Calculations on Cs3TlF4 (R3m, no. 160) (under biaxial strain of -2% in the (0001) plane) with TM yield a volume of 25.0 Å³ per atom.
With vdW-DF2, we obtain for SrCuAsF (P4/nmm) a volume of 20.0 Å³ per atom.